Relaxed structures from a DFT study of interstitial Ge at the Lomer edge dislocation in Ge (Fd-3m)

They can include metastable forms and reference structures, such as a clean host or a free molecule. Learned potentials proposed many of the starting structures, and made any amorphous part.

The defect in the dipole's cell (Ge561), relaxed in r2SCAN:
561
Lattice="19.962 -20.1924 -2.0262 19.9653 20.1924 1.9898 0 0 16.0607" pbc="T T T"
Ge 37.582 -0.661 -0.056
Ge 20.079 -18.019 -0.023
Ge 22.176 -16.581 -0.024
Ge 18.22 -16.51 -0.023
Ge 20.492 -12.261 -0.022
Ge 24.495 -12.27 -0.023
Ge 16.583 -12.211 -0.02
Ge 12.655 -12.094 -0.018
Ge 14.656 -10.768 -0.018
Ge 18.554 -10.793 -0.019
Ge 22.495 -10.815 -0.023
Ge 26.558 -10.848 -0.023
Ge 8.644 -6.778 -0.012
Ge 12.632 -6.776 -0.016
Ge 16.501 -6.614 -0.018
Ge 20.363 -6.497 -0.023
Ge 24.377 -6.467 -0.029
Ge 28.458 -6.356 -0.034
Ge 32.63 -6.279 0.008
Ge 10.637 -5.476 -0.013
Ge 6.783 -5.267 -0.011
Ge 14.493 -5.268 -0.014
Ge 18.329 -5.057 -0.018
Ge 22.292 -5.034 -0.019
Ge 26.321 -4.959 -0.018
Ge 34.832 -4.944 -0.038
Ge 30.48 -4.836 0.004
Ge 9.402 -1.312 -0.012
Ge 11.89 -1.313 -0.012
Ge 5.661 -0.818 -0.008
Ge 15.636 -0.817 -0.017
Ge 1.656 -0.735 -0.012
Ge 19.658 -0.741 -0.018
Ge 23.688 -0.688 -0.02
Ge 27.788 -0.575 0.007
Ge 31.205 -1.88 0.791
Ge 33.437 -1.754 1.847
Ge 19.718 -19.43 1.983
Ge 18.379 -15.108 1.988
Ge 22.344 -15.15 1.985
Ge 20.409 -13.682 1.987
Ge 24.428 -13.734 1.985
Ge 16.522 -13.58 1.989
Ge 10.64 -9.433 1.993
Ge 14.652 -9.429 1.99
Ge 18.547 -9.4 1.989
Ge 22.484 -9.367 1.986
Ge 26.545 -9.35 1.989
Ge 30.594 -9.327 1.988
Ge 8.628 -8.108 1.996
Ge 12.649 -8.106 1.993
Ge 16.574 -7.982 1.991
Ge 20.471 -7.918 1.989
Ge 24.477 -7.918 1.989
Ge 28.551 -7.835 2.001
Ge 10.638 -4.176 1.996
Ge 6.878 -3.907 1.997
Ge 14.4 -3.908 1.994
Ge 18.118 -3.642 1.99
Ge 22.038 -3.609 1.991
Ge 26.001 -3.536 2.002
Ge 35.131 -3.487 1.952
Ge 8.873 -2.598 1.995
Ge 12.406 -2.601 1.996
Ge 5.215 -2.215 2
Ge 16.063 -2.215 1.992
Ge 19.975 -2.152 1.992
Ge 23.912 -2.112 1.993
Ge 37.263 -2.088 1.957
Ge 27.894 -2.045 2.022
Ge 8.286 1.977 2.001
Ge 13.009 1.977 1.994
Ge 4.128 2.121 2.003
Ge 17.173 2.119 1.991
Ge 21.193 2.161 1.99
Ge 25.144 2.219 1.991
Ge 36.134 2.277 1.962
Ge 28.853 2.584 1.98
Ge 32.402 2.606 1.977
Ge 10.646 3.249 1.999
Ge 6.317 3.504 2.001
Ge 14.978 3.503 1.996
Ge 19.09 3.607 1.992
Ge 23.074 3.642 1.99
Ge 26.841 3.886 1.981
Ge 34.406 3.912 1.968
Ge 30.618 4.167 1.975
Ge 8.617 7.835 2.002
Ge 12.667 7.839 2
Ge 16.75 7.929 1.994
Ge 20.764 7.922 1.988
Ge 24.67 7.972 1.982
Ge 28.596 8.095 1.979
Ge 10.639 9.346 2.003
Ge 14.681 9.356 1.998
Ge 18.754 9.374 1.99
Ge 22.697 9.394 1.983
Ge 26.592 9.419 1.98
Ge 30.606 9.422 1.976
Ge 24.739 13.579 1.979
Ge 16.834 13.742 1.986
Ge 20.868 13.699 1.983
Ge 22.908 15.135 1.983
Ge 18.934 15.166 1.984
Ge 29.987 -3.456 2.115
Ge 20.066 -18.025 3.993
Ge 22.166 -16.584 3.992
Ge 18.2 -16.524 3.993
Ge 20.492 -12.26 3.994
Ge 24.495 -12.27 3.994
Ge 16.583 -12.21 3.996
Ge 12.653 -12.093 3.997
Ge 14.655 -10.768 3.998
Ge 18.554 -10.792 3.997
Ge 22.495 -10.814 3.995
Ge 26.558 -10.849 3.999
Ge 8.643 -6.778 4.005
Ge 12.631 -6.776 4.001
Ge 16.499 -6.614 4.001
Ge 20.362 -6.496 4
Ge 24.377 -6.467 4.008
Ge 28.476 -6.359 4.04
Ge 32.646 -6.286 3.976
Ge 10.636 -5.476 4.003
Ge 6.783 -5.268 4.005
Ge 14.492 -5.268 4.002
Ge 18.328 -5.057 3.998
Ge 22.292 -5.035 4
Ge 26.327 -4.97 4.011
Ge 34.826 -4.929 3.966
Ge 9.397 -1.312 4.004
Ge 11.886 -1.311 4.004
Ge 5.651 -0.818 4.009
Ge 15.634 -0.817 4.001
Ge 1.634 -0.737 4.009
Ge 19.655 -0.741 4.002
Ge 23.68 -0.689 4.005
Ge 37.538 -0.674 3.974
Ge 27.762 -0.565 4.012
Ge 33.506 -0.492 3.957
Ge 7.874 0.561 4.008
Ge 13.412 0.561 4.003
Ge 3.782 0.703 4.01
Ge 17.507 0.701 4.001
Ge 21.539 0.754 4.001
Ge 25.563 0.824 4.006
Ge 35.693 0.877 3.975
Ge 29.368 1.26 3.964
Ge 31.876 1.295 3.965
Ge 10.646 4.785 4.008
Ge 6.442 4.966 4.01
Ge 14.85 4.966 4.004
Ge 18.913 5.041 3.999
Ge 22.894 5.058 3.997
Ge 26.751 5.252 3.987
Ge 34.477 5.267 3.979
Ge 30.612 5.468 3.983
Ge 8.595 6.318 4.01
Ge 12.693 6.319 4.007
Ge 16.822 6.461 4.002
Ge 20.856 6.495 3.997
Ge 24.738 6.599 3.989
Ge 28.612 6.764 3.986
Ge 32.607 6.769 3.98
Ge 18.756 10.826 3.997
Ge 22.698 10.79 3.99
Ge 26.592 10.76 3.988
Ge 14.684 10.858 4.007
Ge 24.669 12.209 3.988
Ge 16.756 12.28 3.997
Ge 20.77 12.273 3.992
Ge 12.663 12.368 4.015
Ge 19.18 16.602 3.988
Ge 23.118 16.552 3.991
Ge 21.262 18.05 3.987
Ge 30.504 -4.856 4.08
Ge 33.003 -1.954 5.939
Ge 19.697 -19.437 5.997
Ge 22.34 -15.151 6
Ge 18.371 -15.112 5.996
Ge 20.405 -13.684 5.999
Ge 24.426 -13.734 6.001
Ge 16.515 -13.582 6.001
Ge 10.638 -9.434 6.01
Ge 14.65 -9.43 6.007
Ge 18.545 -9.4 6.006
Ge 22.484 -9.367 6.005
Ge 26.539 -9.364 6.02
Ge 30.598 -9.323 6.001
Ge 8.627 -8.109 6.012
Ge 12.647 -8.107 6.009
Ge 16.572 -7.983 6.008
Ge 20.47 -7.921 6.007
Ge 24.477 -7.926 6.013
Ge 28.539 -7.858 6.032
Ge 10.64 -4.174 6.011
Ge 6.871 -3.907 6.012
Ge 14.411 -3.906 6.01
Ge 18.153 -3.639 6.006
Ge 22.127 -3.599 6.007
Ge 26.232 -3.496 6.01
Ge 34.967 -3.482 5.981
Ge 30.587 -3.226 6.008
Ge 8.87 -2.598 6.012
Ge 12.412 -2.6 6.011
Ge 5.199 -2.217 6.015
Ge 16.083 -2.215 6.008
Ge 20.026 -2.151 6.008
Ge 24.039 -2.108 6.01
Ge 37.167 -2.099 5.976
Ge 28.205 -1.974 6.015
Ge 8.281 1.977 6.017
Ge 13.008 1.977 6.011
Ge 4.12 2.12 6.019
Ge 17.172 2.119 6.008
Ge 21.19 2.161 6.008
Ge 25.139 2.22 6.011
Ge 36.103 2.253 5.983
Ge 28.841 2.565 5.976
Ge 32.385 2.586 5.98
Ge 10.644 3.248 6.015
Ge 6.312 3.503 6.017
Ge 14.977 3.503 6.012
Ge 19.088 3.607 6.008
Ge 23.07 3.643 6.008
Ge 26.84 3.882 5.989
Ge 34.387 3.9 5.981
Ge 30.606 4.153 5.981
Ge 8.617 7.835 6.02
Ge 12.668 7.838 6.015
Ge 16.75 7.928 6.011
Ge 20.764 7.922 6.003
Ge 24.669 7.972 5.997
Ge 28.595 8.096 5.993
Ge 10.639 9.345 6.021
Ge 14.681 9.355 6.014
Ge 18.754 9.374 6.005
Ge 22.697 9.395 5.998
Ge 26.592 9.42 5.995
Ge 30.605 9.423 5.991
Ge 24.739 13.578 5.997
Ge 20.867 13.7 6.001
Ge 16.831 13.752 6
Ge 22.908 15.135 5.998
Ge 18.934 15.168 5.995
Ge 20.061 -18.028 8.002
Ge 22.162 -16.586 8.004
Ge 18.191 -16.532 7.994
Ge 20.496 -12.254 8.002
Ge 24.494 -12.273 8.013
Ge 16.579 -12.212 8.008
Ge 12.647 -12.099 8.011
Ge 26.556 -10.855 8.022
Ge 14.65 -10.772 8.012
Ge 18.552 -10.794 8.011
Ge 22.499 -10.812 8.009
Ge 8.645 -6.777 8.02
Ge 12.635 -6.775 8.016
Ge 16.509 -6.611 8.015
Ge 20.38 -6.491 8.012
Ge 24.413 -6.451 8.014
Ge 28.547 -6.302 8.016
Ge 32.659 -6.291 8.008
Ge 10.639 -5.476 8.018
Ge 6.782 -5.268 8.02
Ge 14.498 -5.267 8.016
Ge 18.342 -5.057 8.013
Ge 22.319 -5.033 8.014
Ge 26.384 -4.956 8.017
Ge 34.823 -4.945 7.991
Ge 30.604 -4.76 8.024
Ge 9.397 -1.311 8.019
Ge 11.888 -1.311 8.018
Ge 5.644 -0.82 8.023
Ge 15.642 -0.818 8.015
Ge 1.617 -0.741 8.022
Ge 19.671 -0.743 8.016
Ge 23.71 -0.691 8.017
Ge 37.508 -0.684 7.985
Ge 27.818 -0.558 8.022
Ge 33.404 -0.55 7.966
Ge 7.87 0.559 8.023
Ge 13.416 0.56 8.018
Ge 3.772 0.7 8.024
Ge 17.516 0.7 8.015
Ge 21.554 0.751 8.014
Ge 25.59 0.821 8.017
Ge 35.637 0.837 7.972
Ge 29.366 1.298 7.999
Ge 31.861 1.307 7.994
Ge 10.646 4.785 8.023
Ge 6.441 4.965 8.025
Ge 14.85 4.966 8.019
Ge 18.913 5.041 8.015
Ge 22.893 5.059 8.013
Ge 26.751 5.248 7.998
Ge 34.469 5.264 7.987
Ge 30.605 5.459 7.99
Ge 8.594 6.317 8.027
Ge 12.693 6.32 8.023
Ge 16.823 6.461 8.018
Ge 20.856 6.496 8.013
Ge 24.74 6.598 8.003
Ge 28.611 6.761 7.998
Ge 32.6 6.765 7.991
Ge 18.755 10.828 8.011
Ge 22.698 10.789 8.007
Ge 26.592 10.757 8.005
Ge 14.679 10.865 8.018
Ge 24.67 12.207 8.005
Ge 16.755 12.284 8.01
Ge 20.77 12.272 8.008
Ge 12.663 12.388 8.02
Ge 19.116 16.599 8.005
Ge 23.093 16.553 8.006
Ge 21.22 18.044 8.004
Ge 19.706 -19.433 10.011
Ge 22.342 -15.153 10.011
Ge 18.389 -15.092 9.983
Ge 20.416 -13.674 10
Ge 24.425 -13.741 10.014
Ge 16.518 -13.581 10.015
Ge 10.64 -9.434 10.024
Ge 14.653 -9.429 10.019
Ge 18.552 -9.399 10.018
Ge 22.494 -9.363 10.017
Ge 26.565 -9.336 10.02
Ge 30.606 -9.317 10.018
Ge 8.629 -8.109 10.026
Ge 12.65 -8.106 10.022
Ge 16.578 -7.983 10.02
Ge 20.478 -7.918 10.019
Ge 24.493 -7.914 10.02
Ge 28.577 -7.811 10.028
Ge 10.642 -4.174 10.026
Ge 6.872 -3.906 10.027
Ge 14.415 -3.905 10.024
Ge 18.161 -3.64 10.02
Ge 22.141 -3.599 10.021
Ge 26.258 -3.493 10.024
Ge 34.962 -3.486 10.001
Ge 30.612 -3.23 10.039
Ge 8.871 -2.598 10.026
Ge 12.414 -2.6 10.025
Ge 5.198 -2.217 10.03
Ge 16.088 -2.217 10.022
Ge 20.036 -2.153 10.022
Ge 24.057 -2.111 10.023
Ge 37.161 -2.102 9.994
Ge 28.232 -1.972 10.029
Ge 32.994 -1.958 9.988
Ge 8.281 1.976 10.03
Ge 13.011 1.976 10.025
Ge 4.117 2.118 10.031
Ge 17.176 2.118 10.022
Ge 21.196 2.16 10.021
Ge 25.149 2.218 10.022
Ge 36.086 2.242 9.973
Ge 28.841 2.587 10.009
Ge 32.387 2.598 10.001
Ge 10.645 3.248 10.029
Ge 6.311 3.502 10.031
Ge 14.979 3.503 10.027
Ge 19.091 3.607 10.023
Ge 23.077 3.641 10.02
Ge 26.837 3.893 10.012
Ge 34.387 3.907 9.996
Ge 30.61 4.166 10.004
Ge 8.62 7.837 10.034
Ge 12.669 7.84 10.03
Ge 16.75 7.931 10.024
Ge 20.763 7.923 10.019
Ge 24.672 7.967 10.013
Ge 28.596 8.088 10.01
Ge 10.644 9.35 10.036
Ge 14.681 9.359 10.027
Ge 18.754 9.376 10.02
Ge 22.699 9.392 10.014
Ge 26.594 9.415 10.012
Ge 30.603 9.421 10.006
Ge 24.738 13.58 10.011
Ge 16.834 13.748 10.018
Ge 20.865 13.701 10.015
Ge 22.904 15.134 10.013
Ge 18.927 15.164 10.013
Ge 20.082 -18.019 12.014
Ge 22.177 -16.582 12.019
Ge 18.247 -16.48 11.985
Ge 20.491 -12.263 12.018
Ge 24.494 -12.273 12.017
Ge 16.583 -12.211 12.022
Ge 12.653 -12.094 12.027
Ge 26.557 -10.853 12.017
Ge 14.655 -10.769 12.026
Ge 18.554 -10.794 12.023
Ge 22.495 -10.818 12.019
Ge 8.646 -6.778 12.034
Ge 12.636 -6.775 12.03
Ge 16.509 -6.612 12.028
Ge 20.381 -6.492 12.026
Ge 24.416 -6.449 12.027
Ge 28.56 -6.29 12.038
Ge 32.661 -6.286 12.027
Ge 10.64 -5.476 12.033
Ge 6.784 -5.268 12.034
Ge 14.499 -5.268 12.031
Ge 18.342 -5.058 12.028
Ge 22.321 -5.033 12.028
Ge 26.389 -4.955 12.033
Ge 34.829 -4.945 12.012
Ge 9.399 -1.311 12.033
Ge 11.889 -1.311 12.033
Ge 5.647 -0.819 12.038
Ge 15.643 -0.818 12.029
Ge 1.624 -0.739 12.036
Ge 19.672 -0.743 12.029
Ge 23.713 -0.691 12.028
Ge 37.52 -0.68 11.997
Ge 27.821 -0.557 12.036
Ge 33.441 -0.526 11.984
Ge 7.873 0.56 12.037
Ge 13.417 0.559 12.032
Ge 3.777 0.701 12.039
Ge 17.517 0.7 12.029
Ge 21.557 0.751 12.027
Ge 25.593 0.822 12.031
Ge 35.667 0.86 11.98
Ge 29.376 1.295 12.016
Ge 31.871 1.309 12.01
Ge 10.647 4.785 12.037
Ge 6.444 4.965 12.038
Ge 14.85 4.967 12.034
Ge 18.912 5.042 12.029
Ge 22.894 5.057 12.027
Ge 26.752 5.247 12.025
Ge 34.47 5.268 12.004
Ge 30.609 5.456 12.019
Ge 8.598 6.318 12.04
Ge 12.695 6.321 12.037
Ge 16.821 6.464 12.033
Ge 20.857 6.495 12.027
Ge 24.74 6.596 12.024
Ge 28.613 6.758 12.02
Ge 32.6 6.766 12.011
Ge 18.757 10.828 12.028
Ge 22.699 10.789 12.02
Ge 26.593 10.758 12.018
Ge 14.684 10.863 12.036
Ge 24.67 12.207 12.018
Ge 16.757 12.282 12.028
Ge 20.771 12.272 12.022
Ge 12.673 12.383 12.044
Ge 19.112 16.599 12.022
Ge 23.091 16.553 12.021
Ge 21.217 18.043 12.019
Ge 30.622 -4.742 12.076
Ge 36.172 2.321 13.93
Ge 19.748 -19.425 14.024
Ge 18.381 -15.105 14.024
Ge 22.345 -15.149 14.028
Ge 20.411 -13.681 14.028
Ge 24.43 -13.733 14.028
Ge 16.523 -13.578 14.031
Ge 10.64 -9.434 14.039
Ge 14.652 -9.43 14.034
Ge 18.547 -9.402 14.032
Ge 22.483 -9.372 14.026
Ge 26.543 -9.359 14.022
Ge 30.599 -9.319 14.035
Ge 8.629 -8.109 14.041
Ge 12.649 -8.107 14.037
Ge 16.574 -7.984 14.035
Ge 20.47 -7.923 14.031
Ge 24.477 -7.927 14.026
Ge 28.544 -7.847 14.018
Ge 10.643 -4.175 14.041
Ge 6.875 -3.907 14.041
Ge 14.414 -3.907 14.039
Ge 18.155 -3.64 14.035
Ge 22.131 -3.599 14.034
Ge 26.243 -3.489 14.038
Ge 34.998 -3.479 14.017
Ge 8.873 -2.598 14.041
Ge 12.414 -2.601 14.04
Ge 5.205 -2.216 14.046
Ge 16.085 -2.216 14.037
Ge 20.028 -2.151 14.036
Ge 24.044 -2.107 14.037
Ge 37.192 -2.091 14.012
Ge 33.08 -1.903 14.021
Ge 8.287 1.976 14.045
Ge 13.01 1.976 14.039
Ge 4.13 2.121 14.044
Ge 17.174 2.119 14.036
Ge 21.193 2.161 14.033
Ge 25.145 2.215 14.039
Ge 28.852 2.562 14.039
Ge 32.399 2.59 14.023
Ge 10.647 3.248 14.043
Ge 6.319 3.504 14.045
Ge 14.979 3.503 14.04
Ge 19.09 3.607 14.036
Ge 23.075 3.641 14.035
Ge 26.846 3.878 14.035
Ge 34.401 3.907 14.011
Ge 30.615 4.152 14.033
Ge 8.62 7.837 14.048
Ge 12.669 7.841 14.045
Ge 16.748 7.932 14.042
Ge 20.764 7.921 14.033
Ge 24.67 7.971 14.028
Ge 28.596 8.094 14.024
Ge 14.679 9.362 14.047
Ge 18.755 9.374 14.035
Ge 22.698 9.394 14.028
Ge 26.592 9.418 14.026
Ge 30.605 9.422 14.021
Ge 24.74 13.579 14.025
Ge 16.838 13.749 14.036
Ge 20.869 13.7 14.03
Ge 22.907 15.134 14.028
Ge 18.932 15.164 14.03
Ge 30.626 -3.164 14.119
Ge 28.218 -1.963 14.054
Ge 10.643 9.351 14.05
Ge 33.739 -0.364 15.928
Ge 35.835 0.991 15.935
Ge 13.414 0.56 16.047
Ge 17.51 0.701 16.043
Ge 21.543 0.753 16.041
Ge 25.577 0.819 16.048
Ge 31.924 1.279 16.046
Ge 14.85 4.966 16.049
Ge 18.913 5.041 16.044
Ge 22.895 5.058 16.042
Ge 26.753 5.251 16.035
Ge 34.479 5.268 16.019
Ge 30.612 5.469 16.03
Ge 16.823 6.461 16.047
Ge 20.857 6.494 16.042
Ge 24.739 6.599 16.036
Ge 28.612 6.764 16.032
Ge 32.608 6.769 16.024
Ge 18.758 10.824 16.042
Ge 22.698 10.789 16.035
Ge 26.593 10.759 16.033
Ge 24.67 12.208 16.033
Ge 16.759 12.277 16.041
Ge 20.771 12.271 16.037
Ge 19.131 16.599 16.037
Ge 23.101 16.552 16.036
Ge 21.232 18.047 16.035
Ge 7.88 0.561 16.052
Ge 3.796 0.705 16.053
Ge 29.389 1.26 16.058
Ge 10.647 4.785 16.052
Ge 6.444 4.966 16.054
Ge 8.596 6.318 16.054
Ge 12.694 6.32 16.052
Ge 14.676 10.869 16.057
Ge 12.659 12.398 16.069
